Simulation summary

DFT-PBEsol run on KBiS2 in R-3m, (11-20) surface, 6.1 Å film finished: EA = 3.4 eV
LDA+U run on TaVO5 (010) in P21/m, 9.3 Å film finished: EA = 5.2 eV
DFT-PBE run on ordered PtS0.25Se1.75, sheet (remark: doubtful) finished: EA = 4.3 eV
PBE+D3 run on Al5P3As2 in Imm2, (100) surface, 3.9 Å film finished: EA = 3.9 eV